Crystal, Case, Method, Remark, Magnitude of the largest host-atom displacement from all N in the simulation cell [Å], "Host deformation energy E_def (per cell, all N atoms combined) [eV]"
atomic nitrogen on the stepped (10-15) surface of ruthenium, "the most weakly bound atom of an adsorbed layer of 9.9 N atoms/nm² (10 per cell), with the others left on the surface, most stable site", rev-vdW-DF2, "metastable, as a structure with two adatoms bonded lies lower", 0.32, 2.31